Formula  Symmetry  System  Functional  Remark  Result
hexagonal B2 Ba1 Pt3  P6/mmm  on the lattice of BaRh3B2  TM  -  DOS within ~0.2 eV of EF 0.536 states/eV per atom
orthorhombic Ir5 Re1  Cmmm  +1.5% biaxial strain in the (001) plane  HSEsol  -  DOS within ~0.2 eV of EF 0.575 states/eV per atom; elastic strain energy 14.52 meV per atom; mean in-plane stress (negative in compression) 10.90 GPa
rhombohedral Ge2 Ni1 Pd1 Si2  R-3m  on the lattice of CoNiGe2Si2  HISS  -  DOS within ~0.2 eV of EF 0.234 states/eV per atom
L12 TiPt3  Pm-3m  -1% uniaxial strain along [111]  MGGAC  -  DOS within ~0.2 eV of EF 0.331 states/eV per atom; average vF 2.855 10⁵ m/s
tetragonal P1 Ru2 Zn1  P4/mmm  -  DFT (r2SCAN)  -  DOS within ~0.2 eV of EF 0.587 states/eV per atom; average vF 3.964 10⁵ m/s; direction-averaged Drude plasma frequency 6.382 eV; ωp (basal plane) 6.686 eV; c-axis unscreened plasma energy 5.723 eV; direction-averaged ρλ 8.881 10⁻¹⁶ Ω m²
NbZr3C4  Pmmm  on the lattice of NbTi3C4  vdW-DF2  -  DOS within ~0.2 eV of EF 0.224 states/eV per atom
Ta4Co3  P6/mmm  -  HSE12s+SOC  -  DOS within ~0.2 eV of EF 0.621 states/eV per atom
MnIr2  Cmmm  +3.6% uniaxial strain along [010], other dimensions held  DFT (r2SCAN)  -  DOS within ~0.2 eV of EF 0.976 states/eV per atom; spin polarization near the Fermi level 52.24 %; largest single-site spin moment (m_max) 3.600 Bohr magnetons
orthorhombic Al4 Ni2 Ta1 Ti1  Pmm2  -2% uniaxial strain along [001]  optPBE-vdW  -  DOS within ~0.2 eV of EF 0.782 states/eV per atom; elastic strain energy 3.357 meV per atom; uniaxial stress σ (positive in tension) -3.361 GPa
Cu5Ge  R32  -  DFT-PBEsol  -  DOS within ~0.2 eV of EF 0.279 states/eV per atom
tetragonal Rh1 Ta5  P4/mmm  -  DFT (LDA)  -  DOS within ~0.2 eV of EF 0.828 states/eV per atom
tetragonal C5 Si3 Zr2  I-4m2  on the lattice of Ti2Si3C5  r2SCAN+rVV10  -  DOS within ~0.2 eV of EF 0.089 states/eV per atom
tetragonal Co2 Cu2 Ni1 Pt1  P4/mmm  -0.5% biaxial strain in the (001) plane  DFT-PBEsol  -  DOS within ~0.2 eV of EF 1.108 states/eV per atom; spin polarization near the Fermi level -67.06 %; largest single-site spin moment (m_max) 1.716 Bohr magnetons; elastic strain energy 0.348 meV per atom; mean in-plane stress (negative in compression) -1.147 GPa
trigonal C2 N2 Nb3 Ta1  P3m1  -  r2SCAN+SOC  -  DOS within ~0.2 eV of EF 0.495 states/eV per atom
tetragonal Hf1 Ni1 Zn1  I4mm  -  DFT (r2SCAN)  -  DOS within ~0.2 eV of EF 0.562 states/eV per atom; average vF 2.435 10⁵ m/s; direction-averaged Drude plasma frequency 2.576 eV; ωp (basal plane) 2.669 eV; c-axis unscreened plasma energy 2.380 eV; direction-averaged ρλ 20.98 10⁻¹⁶ Ω m²
vulcanite CuTe  Pmmn  +4.5% biaxial strain in the (001) plane  optB88-vdW  -  DOS within ~0.2 eV of EF 0.572 states/eV per atom; average vF 4.919 10⁵ m/s; mean in-plane stress (negative in compression) 1.572 GPa
cubic Al1 Co4 Ta1  F-43m  on the lattice of TaNiCo4  TM  -  DOS within ~0.2 eV of EF 1.212 states/eV per atom
MnFe2Si  Fm-3m  +1.5% uniaxial strain along [001], other dimensions held  MS0  -  DOS within ~0.2 eV of EF 0.404 states/eV per atom; average vF 2.001 10⁵ m/s; spin polarization near the Fermi level 100 %; largest single-site spin moment (m_max) 2.532 Bohr magnetons; elastic strain energy -18.83 meV per atom; uniaxial stress σ (positive in tension) -2.685 GPa
tetragonal Ca1 Cu1 Mg1  I4mm  -  DFT (r2SCAN)  doubtful  DOS within ~0.2 eV of EF 0.521 states/eV per atom
SiB  R3m  on the lattice of AlB  DFT-PBEsol  -  DOS within ~0.2 eV of EF 0.262 states/eV per atom; average vF 12.69 10⁵ m/s; direction-averaged Drude plasma frequency 10.54 eV; ωp (basal plane) 10.24 eV; c-axis unscreened plasma energy 11.11 eV; direction-averaged ρλ 6.133 10⁻¹⁶ Ω m²
orthorhombic Ba3 Sr1  Pmm2  -  hybrid DFT (HSE06)  -  DOS within ~0.2 eV of EF 1.219 states/eV per atom; average vF 2.085 10⁵ m/s
HfPtNiZn  F-43m  +2% biaxial strain in the (111) plane  HSE12+SOC  -  DOS within ~0.2 eV of EF 0.420 states/eV per atom; average vF 6.568 10⁵ m/s; elastic strain energy 10.38 meV per atom; mean in-plane stress (negative in compression) 5.426 GPa
beta-WB  Cmcm  +1.2% uniaxial strain along [010]  DFT (r2SCAN)  -  DOS within ~0.2 eV of EF 0.382 states/eV per atom; average vF 6.924 10⁵ m/s; elastic strain energy 1.685 meV per atom; uniaxial stress σ (positive in tension) 4.196 GPa
tetragonal Ga2 In1  I4/mmm  on the lattice of InSn2  rMS-RPBEl  doubtful  DOS within ~0.2 eV of EF 0.556 states/eV per atom; average vF 8.755 10⁵ m/s